Calculations on a Si atom (in Cl5Si2; bonded to 2 Cl and Si, and to 2 O of the surface) of the adsorbed product of the step O-H* + Si2Cl6 → O-Si(SiCl3)Cl2* + HCl (SiCl3 = trichlorosilyl) on (010) β-Ga2O3 hydroxylated to 5.8 bridging and 5.8 terminal OH/nm² (adsorbed at a surface density of 0.73 × 10¹⁴ per cm²) with r2SCAN+rVV10 (remark: the product may have lower forms) yield a length of the shortest silicon–chlorine bond of 2.08 Å, a longest Si–Cl bond length of 2.32 Å, a length of the Si–Si bond of 2.34 Å, a min. Si-O bond length (to surface) of 1.65 Å, a longest Si–O bond length to the surface of 1.80 Å and a perpendicular height above the outermost heavy atom of the adsorbate-free substrate of 0.9 Å.